Calculated properties

Compound & Space group & System & Method & Remark & Substitution energy [eV] \\
\hline
AlCuRhTi & F$\bar{4}$3m & zinc substitutional on aluminum, 1 in 8 & HSE & doubtful: it includes the strain energy of another functional's geometry & 1.04 \\
Sc2Ir5P2 & P4/mmm & Au substituting for Ir (14-fold site), 1 in 20 & r²SCAN & - & -0.01 \\